Relaxed structures from a DFT study of the reaction Ru(dmbd)(CO)3* + O* → Ru(CH3C(CH2)C(CH2)CH2)(CO)3* + OH* on Ru(10-15) precovered with 5.9 O per nm²

They can include metastable forms and reference structures, such as a clean host or a free molecule. Learned potentials proposed many of the starting structures, and made any amorphous part.

A slab (O10Ru100), relaxed in rev-vdW-DF2 with the first 50 atoms held:
110
Lattice="14.2115 0 0 -6.4626 11.9131 0 0 0 25" pbc="T T F"
Ru 7.378 0.919 6
Ru 6.086 3.301 6
Ru 4.793 5.684 6
Ru 3.501 8.067 6
Ru 2.208 10.449 6
Ru 0.273 0.148 6.134
Ru -1.02 2.53 6.134
Ru -2.312 4.913 6.134
Ru -3.605 7.296 6.134
Ru -4.897 9.678 6.134
Ru 4.793 1.058 6.803
Ru 3.501 3.441 6.803
Ru 2.208 5.824 6.803
Ru 0.916 8.206 6.803
Ru -0.377 10.589 6.803
Ru 11.899 0.287 6.937
Ru 10.607 2.67 6.937
Ru 9.314 5.053 6.937
Ru 8.022 7.435 6.937
Ru 6.729 9.818 6.937
Ru 2.208 1.198 7.607
Ru 0.916 3.581 7.607
Ru -0.377 5.963 7.607
Ru -1.669 8.346 7.607
Ru -2.962 10.729 7.607
Ru 9.314 0.427 7.741
Ru 8.022 2.81 7.741
Ru 6.729 5.192 7.741
Ru 5.437 7.575 7.741
Ru 4.144 9.957 7.741
Ru -0.377 1.338 8.411
Ru -1.669 3.72 8.411
Ru -2.962 6.103 8.411
Ru -4.254 8.485 8.411
Ru -5.547 10.868 8.411
Ru 6.729 0.567 8.544
Ru 5.437 2.949 8.544
Ru 4.144 5.332 8.544
Ru 2.852 7.714 8.544
Ru 1.559 10.097 8.544
Ru 11.25 1.477 9.214
Ru 9.957 3.86 9.214
Ru 8.665 6.242 9.214
Ru 7.372 8.625 9.214
Ru 6.08 11.008 9.214
Ru 4.144 0.706 9.348
Ru 2.852 3.089 9.348
Ru 1.559 5.471 9.348
Ru 0.267 7.854 9.348
Ru -1.026 10.237 9.348
Ru 8.67 1.618 10.006
Ru 7.383 4.014 10.024
Ru 6.064 6.377 9.986
Ru 4.801 8.766 10.002
Ru 3.505 11.151 10.001
Ru 1.572 0.855 10.136
Ru 0.271 3.233 10.141
Ru -1.003 5.613 10.141
Ru -2.307 7.996 10.138
Ru -3.594 10.38 10.132
Ru 6.093 1.74 10.792
Ru 4.764 4.132 10.835
Ru 3.505 6.531 10.796
Ru 2.204 8.909 10.791
Ru 0.906 11.297 10.796
Ru 13.165 0.968 10.929
Ru 11.883 3.37 10.926
Ru 10.57 5.741 10.935
Ru 9.309 8.136 10.932
Ru 7.993 10.493 10.931
Ru 3.465 1.887 11.612
Ru 2.173 4.236 11.614
Ru -0.432 9.032 11.595
Ru 10.573 1.106 11.749
Ru 9.286 3.493 11.747
Ru 0.884 6.653 11.657
Ru 5.405 10.634 11.747
Ru -1.691 11.419 11.668
Ru 8.053 5.86 11.777
Ru 6.71 8.31 11.786
Ru 0.964 2.062 12.36
Ru -0.319 4.444 12.366
Ru -1.63 6.827 12.365
Ru -2.9 9.213 12.362
Ru 2.859 10.846 12.438
Ru -4.217 11.595 12.361
Ru 7.977 1.242 12.487
Ru 6.7 3.604 12.462
Ru 5.4 5.98 12.511
Ru 4.034 8.426 12.553
Ru 12.512 2.167 13.129
Ru 11.24 4.566 13.143
Ru 7.37 11.692 13.14
O 7.007 6.865 13.19
Ru 10.012 6.95 13.151
Ru 8.698 9.368 13.15
Ru 5.506 1.37 13.289
Ru 2.871 6.282 13.312
Ru 1.629 8.508 13.31
Ru 0.285 10.994 13.287
Ru 4.15 3.857 13.383
O -0.033 1.535 14.008
O -1.312 3.904 14.014
O -3.86 8.702 14.036
O -2.554 6.293 14.057
O -5.165 11.108 14.053
O 3.286 7.991 14.375
O 0.679 9.698 14.53
O 4.688 2.392 14.574
O 3.317 4.989 14.639
